First-principles data

r2SCAN meta-GGA predicts that tetragonal zinc thiogallate in P-42m, #111 has an electronic permittivity by r2SCAN of 5.55.
r2SCAN meta-GGA predicts that monoclinic Mg2HfO4 in C2/m, #12 has an electronic permittivity by r2SCAN of 3.20.
r2SCAN meta-GGA predicts that AgAl3As2Se2 in P-4m2 has an electronic permittivity by r2SCAN of 7.04.
r2SCAN meta-GGA predicts that tetragonal magnesium germanium arsenide in I-42d, #122 has an electronic permittivity by r2SCAN of 9.93.
r2SCAN meta-GGA predicts that trigonal GaSnO3 in P-31m, #162 has an electronic permittivity by r2SCAN of 4.14.
r2SCAN meta-GGA predicts that Ag2MoO4 in Fd-3m has an electronic permittivity by r2SCAN of 4.81.
r2SCAN meta-GGA gives tetragonal zirconium germanate in I41/a, #88 an electronic permittivity by r2SCAN of 4.54.
r2SCAN meta-GGA predicts that tetragonal AgIn2PSe2 in I-4m2, #119 has an electronic permittivity by r2SCAN of 9.07.
r2SCAN meta-GGA predicts that Ca6N3IBr2 in P-3m1 has an electronic permittivity by r2SCAN of 4.76.
r2SCAN meta-GGA gives trigonal Nd3Ga5SiO14 in P3, #143 an electronic permittivity by r2SCAN of 3.71.
r2SCAN meta-GGA predicts that Rb2LiGaF6 in R-3m has an electronic permittivity by r2SCAN of 2.14.
r2SCAN meta-GGA predicts that orthorhombic CuGaSeS in I212121, #24 has an electronic permittivity by r2SCAN of 8.29.